Calculated properties

## Ba₃In₂As₄ (No. 12), point defect Cd_In, 1 in 6
HSE06 results
computed maximum bandgap in the neighbourhood of the Fermi energy: 0.610 eV
computed gap between the highest occupied and lowest unoccupied levels: 0.000 eV